a dielectric-dependent hybrid with spin–orbit coupling predicts that the interface of PbZrxTi1−xO3 (x = 0.25) with KxAg1−xNbO3 (x = 0.5), (001) orientation, at the in-plane lattice constant of SrTiO3 (remark: this method failed a lab check: barrier for electrons) has an electron barrier from the first layer into the second of -0.462 eV.
HSE06 with spin–orbit coupling predicts that Zn0.625Mg0.375Se0.4375Te0.5625/Zn0.8125Mg0.1875Te on GaSb(001) has an electron barrier from the first layer into the second of 0.333 eV, a hole barrier from the first layer into the second of -0.388 eV, a calculated first layer's gap of 2.133 eV and a calculated second layer's gap of 2.077 eV.
a dielectric-dependent hybrid with spin–orbit coupling gives PbZr0.75Ge0.25O3/CaHfO3 on KTaO3(001) (remark: this method failed a lab check: barrier for electrons) an electron barrier from the first layer into the second of 2.552 eV.
HSE06 with spin–orbit coupling predicts that the interface of Cd0.25Mg0.75Se0.75Te0.25 with Zn0.375Cd0.625Se0.625Te0.375, (110) orientation, at the in-plane lattice constant of GaSb has an electron barrier from the first layer into the second of -0.497 eV, a hole barrier from the first layer into the second of -0.563 eV, a calculated first layer's gap of 2.399 eV and a calculated second layer's gap of 1.339 eV.
HSE06 with spin–orbit coupling gives MgS0.5625Te0.4375/Zn0.125Cd0.875S0.4375Te0.5625 on ZnTe(001) an electron barrier from the first layer into the second of -1.115 eV, a hole barrier from the first layer into the second of -0.537 eV, a calculated first layer's gap of 2.927 eV and a calculated second layer's gap of 1.275 eV.
HSE06 with spin–orbit coupling predicts that the interface of Ge with Si1−xGex (x = 0.84375), (001) orientation, at the in-plane lattice constant of Ge has an electron barrier from the first layer into the second of 0.028 eV, a hole barrier from the first layer into the second of 0.100 eV, a calculated first layer's gap of 0.716 eV and a calculated second layer's gap of 0.844 eV.
a dielectric-dependent hybrid with spin–orbit coupling predicts that the interface of β-(InxGa1−x)2O3 (x = 0.125) with β-Al0.25In0.5Ga1.25O3, (−201) orientation, at the in-plane lattice constant of β-Al0.25In0.5Ga1.25O3 has an electron barrier from the first layer into the second of 0.136 eV, a calculated first layer's gap of 4.600 eV and a calculated second layer's gap of 4.548 eV.
HSE06 with spin–orbit coupling gives the interface of InAs1−xSbx (x = 0.375) with InxAl1−xSb (x = 0.5625), (001) orientation, at the in-plane lattice constant of In0.5625Al0.4375Sb (remark: a layer has next to no gap) an electron barrier from the first layer into the second of 1.039 eV, a hole barrier from the first layer into the second of -0.014 eV, a calculated first layer's gap of -0.142 eV and a calculated second layer's gap of 0.883 eV.